PBEsol run on Co3Fe2Ni2 in Cm, No. 8 finished: density of states within about 0.4 eV of the Fermi level = 1.295 states/eV per atom, spin polarisation near the Fermi level = -32.31 %, largest spin moment on one atom = 2.352 μB